DFT results

When a (010)-oriented surface of ordered CdS$_{0.6}$Se$_{0.2}$Te$_{0.2}$ (Imm2) (4.3-Å-thick slab) is calculated with r2SCAN+D3(BJ)-ATM (remark: doubtful: it includes the strain energy of another functional's geometry), the surface energy is 0.41 J/m². When the (010) surface of SrYAgSTe2 (Cmcm) (7.1 Å film) is calculated with HSE06, the surface energy is 0.47 J/m². We ran r2SCAN on a (001)-oriented surface of ordered In$_{0.5}$Ga$_{0.5}$AlO$_3$ (C2/c) (7.8-Å-thick slab) and found that its surface energy is 1.50 J/m². When a (100)-oriented surface of Sn$_2$HgBi$_2$ (P4/mbm) (4.3-Å-thick slab) is calculated with HSE06 (remark: doubtful: it includes the strain energy of another functional's geometry), the surface energy is 0.18 J/m². We ran SCAN+rVV10 on a (11$\bar{2}$0)-oriented surface of MgPb$_2$SSe$_2$ (P3m1) (6.1-Å-thick slab) (remark: doubtful: it includes the strain energy of another functional's geometry) and found that its surface energy is 0.62 J/m². We ran r2SCAN on a (100)-oriented surface of YCo$_2$Si$_2$ (I4/mmm) (5.7-Å-thick slab) and found that its surface energy is 2.35 J/m². When a (010)-oriented surface of Ba$_2$RuO$_2$Se$_2$ (C2/m) (10.0-Å-thick slab) is calculated with r2SCAN+D3(BJ)-ATM (remark: doubtful: it includes the strain energy of another functional's geometry), the surface energy is 0.83 J/m². When a (0001)-oriented surface of NiCu$_2$Sn$_4$ (R$\bar{3}$m) (8.8-Å-thick slab) is calculated with PBEsol, the surface energy is 0.85 J/m². We ran WC on a (110)-oriented surface of Ti$_2$Ni$_3$Si$_4$ (Cmce) (7.0-Å-thick slab) (remark: doubtful: it includes the strain energy of another functional's geometry) and found that its surface energy is 2.19 J/m². We ran N12 on the (001) surface of LiBeN (P21/c) (4.7 Å film) and found that its surface energy is 2.50 J/m². When a (001)-oriented surface of ScSe$_2$ (C2/m) (20.9-Å-thick slab) is calculated with HSE06, the surface energy is 0.32 J/m². When a (100)-oriented surface of MgLaCuGa$_2$ (I$\bar{4}$m2) (6.4-Å-thick slab) is calculated with WC (remark: doubtful: it includes the strain energy of another functional's geometry), the surface energy is 1.35 J/m². We ran MACE-MPA-0 (machine-learned potential) on a (100)-oriented surface of BaCuSn$_3$ (I4mm) (9.8-Å-thick slab) and found that its surface energy is 0.43 J/m². We ran r2SCAN on a (001)-oriented surface of Mg$_2$Ga$_2$Al$_3$ (C2/m) (13.3-Å-thick slab) and found that its surface energy is 0.78 J/m². We ran HSE06 on the (100) surface of Ag2GeS2Te (Imm2) (6.2 Å film) and found that its surface energy is 0.29 J/m². When the (100) surface of Cu2SnTe3 (Imm2) (8.6 Å film) is calculated with r2SCAN, the surface energy is 0.36 J/m². When a (101)-oriented surface of Zr$_2$N$_2$O (I4/mmm) (7.5-Å-thick slab) is calculated with LDA (remark: doubtful: it includes the strain energy of another functional's geometry), the surface energy is 1.17 J/m². We ran r2SCAN+SOC on a (11$\bar{2}$0)-oriented surface of La$_2$SbSe (R$\bar{3}$m) (4.4-Å-thick slab) (remark: doubtful: it includes the strain energy of another functional's geometry) and found that its surface energy is 0.88 J/m². When the (110) surface of Mg2HfO4 (C2/m) (12.6 Å film) is calculated with LDA (remark: doubtful: it includes the strain energy of another functional's geometry), the surface energy is 1.66 J/m². When a (101)-oriented surface of anatase TiO$_2$ (3.5-Å-thick slab) is calculated with r2SCAN, the surface energy is 0.55 J/m². Experiment gives TiO2 (anatase, I41/amd) a mean surface energy of 0.74 J/m² (anhydrous surface). When the (100) surface of MnPt2Cu6 (C2/m) (15.8 Å film) is calculated with PBEsol (remark: not the ground state), the surface energy is 1.99 J/m². We ran PBEsol on a (010)-oriented surface of MoPt$_2$Ge$_3$ (Pmc2$_1$) (9.3-Å-thick slab) and found that its surface energy is 2.27 J/m². When a (010)-oriented surface of LaAuS$_2$ (C2/m) (6.9-Å-thick slab) is calculated with HSE03 (remark: doubtful: it includes the strain energy of another functional's geometry), the surface energy is 0.52 J/m². We ran r2SCAN on the (101) surface of Ta5Mo4Ni (P4/mmm) (9.4 Å film) and found that its surface energy is 3.31 J/m². When a (11$\bar{2}$0)-oriented surface of YNi$_2$CuGa$_4$ (R$\bar{3}$m) (6.1-Å-thick slab) is calculated with PBEsol, the surface energy is 1.30 J/m². We ran r2SCAN+SOC on the (110) surface of Ti2Pt2InBi (I-42d) (4.4 Å film) (remark: doubtful: it includes the strain energy of another functional's geometry) and found that its surface energy is 1.40 J/m². We ran PET-MAD-S 1.6 (machine-learned potential) on a (110)-oriented surface of RuRhAlSi (F$\bar{4}$3m) (8.3-Å-thick slab) and found that its surface energy is 1.96 J/m². When a (11$\bar{2}$0)-oriented surface of Sc$_2$HfIr$_2$ (P$\bar{3}$m1) (6.7-Å-thick slab) is calculated with optB88-vdW (remark: doubtful: it includes the strain energy of another functional's geometry), the surface energy is 1.83 J/m². When the (101) surface of RbCo2Se2 (I4/mmm) (3.7 Å film) is calculated with r2SCAN (remark: doubtful: it includes the strain energy of another functional's geometry), the surface energy is 0.43 J/m². We ran PET-OMat-S (machine-learned potential) on a (11$\bar{2}$0)-oriented surface of MgSc$_4$C$_2$S (P$\bar{6}$m2) (8.4-Å-thick slab) and found that its surface energy is 1.32 J/m². We ran PBEsol on a (010)-oriented surface of Y$_6$C$_2$PS$_3$ (C2/m) (11.3-Å-thick slab) and found that its surface energy is 1.92 J/m². When the (001) surface of CdO (Fm-3m) (16.5 Å film) is calculated with r2SCAN, the surface energy is 0.76 J/m². As measured, CdO (Fm-3m) has a mean surface energy of 0.5 J/m² (rough surface enthalpy from heat of dissolution of powder, heat of solution calorimetry).